Calculated properties

Compound; Case; Functional; Remark; Mean Cl-H ICOHP for added Cl bonded to 1 H [eV]; ICOBI_avg (Cl–H) for added Cl with 1 Cl–H bonds
hydroxyl-terminated alpha-Al2O3 (0001) (15.3 bridging OH per nm²) at a HCl coverage of 4.4 per nm²; 1.37 nm^2 surface supercell; r²SCAN+rVV10; from a provisional projection; -6.18; 0.67